Calculated properties

With r2SCAN molecular dynamics, we obtain for the recoil ejection of HfF from the surface of amorphous HfO2 after 7.5 per nm² O-to-2 F replacements on the bare surface (HfF given 8.571 eV along the outward surface normal as one unit, bound by 6 Hf-F bonds, Hf 1.82 Å beneath the top atom, 1.19 nm² cell, T = 0 K, one MD run, leaving fragment counted as the kicked atoms and any ligands that stayed on them, without those that detached) (remark: may be off, as the trajectory didn't conserve energy well; a learned potential made the glass) a F_max, restoring force on the departing fragment of 6.32 eV/Å and a height gained by the departing fragment at the maximum pull-back force of 1.05 Å.
With RPBE//r2SCAN+rVV10, we obtain for the etch step *Al + *OH + HCl(g) → *Al-Cl + H2O(g) (HCl turning OH into H2O) on hydroxylated α-Al2O3(1-102) with 4.1 terminal and 4.1 bridging OH per nm² (1.22 nm² supercell) (remark: not checked against measurements; a better way to the gas may need less) a desorption energy of the gas-phase product of 0.92 eV.
Calculations on vacancy-mediated Ru diffusion in RhAl [Pm-3m] (Ru substituting for Al together with an Al vacancy as the initial state, whose lowest-energy solute-vacancy complex places Ru on an Rh site) with DFT (r2SCAN) yield a Q_Bader(Ru), lowest-energy state of -1.78 e, a magnetic moment of the ruthenium atom in the minimum-energy configuration of 0 μB, a defect relaxation volume in the ground state of -3.8 Å3, a nearest ruthenium-aluminum separation in the lowest-energy state of 2.52 Å and a nearest ruthenium-rhodium separation in the lowest-energy state of 2.57 Å.
With DLPNO-CCSD(T)/CBS//B3LYP-D4 plus ωB97M-V/SMD solvation, we obtain for the aqueous cleavage of the Si-N bond of Si(OH)F2-NHSiH3 (a cluster model of silicon nitride) by HF with HCl (3 further explicit waters, etchant at 1 mol/L, its parts already together, associative path) (remark: this method missed its lab check; no saddle was found, so a constrained structure stands in for it) a Gibbs free energy change ΔG on going from the separated reactants to the second TS (Si–N scission) at 25 °C of -14.9 kJ mol⁻¹.